Mg2PdNi (P4/mmm), Al substituting for Mg, 1 in 16; r²SCAN; density of states within about 0.4 eV of the Fermi level 0.375 states/eV per atom
Ag8Zn2Ga (C2/m); SOGGA; density of states within about 0.4 eV of the Fermi level 0.272 states/eV per atom
PdNiCuIn2 (P3m1), neutral point defect Pd_i, 30-atom supercell; r²SCAN; density of states within about 0.4 eV of the Fermi level 0.417 states/eV per atom
ordered InP0.6As0.4 (C2); r²SCAN; lattice constant a 13.38 Å; lattice constant b 5.986 Å; lattice constant c 9.462 Å
Pt2Al3 (P-3m1); r2SCAN+D3(BJ); density of states within about 0.4 eV of the Fermi level 0.174 states/eV per atom
Ta3WMo2 (P4/mmm); r2SCAN+SOC; volume 17 Å³ per atom
Ta2Si (Pnma), neutral Si-on-Ta antisite (9-fold site), 24-atom cell, Si-rich; HSE (remark: doubtful: it includes the strain energy of another functional's geometry); formation energy 1.9 eV
LiLaGe2 (Pnma), (001) facet, t_film = 21.5 Å; AM05; density of states within about 0.2 eV of the Fermi level 0.277 states/eV per atom
α-Sr2VO4; PBEsol+DMFT; largest lasting moment of a d shell in the paramagnet 0.684 μB; largest instantaneous moment of a d shell 1.575 μB
Hg3STe2 (Cmc2_1), (100) facet, t_film = 6.7 Å; r²SCAN; surface energy 0.1 J/m²
NaScGe2O6 pyroxene, (001) facet, t_film = 5.3 Å; HISS (remark: doubtful: it includes the strain energy of another functional's geometry); surface energy 1.3 J/m²
BaPt2Ga2 (P4/nmm); r2SCAN+SOC; density of states within about 0.4 eV of the Fermi level 0.505 states/eV per atom
Y8GaAl2 (P-1), neutral point defect Ga_i, supercell size: 33 atoms, reference: pure elements; BEEF-vdW (remark: doubtful: it includes the strain energy of another functional's geometry); formation energy -0.5 eV
ordered Mg0.875Hg0.125S0.25Te0.75 (Pm); r²SCAN; formation energy -1.0 eV per atom
K2NiF4-type potassium tetrafluorocobaltate(II), (001) facet, t_film = 13.0 Å; MS-B86bl; work function 2.4 eV
HfTi2Te6 (P-31m), freestanding sheet, 4 monolayers; rev-vdW-DF2; density of states within about 0.2 eV of the Fermi level 0.448 states/eV per atom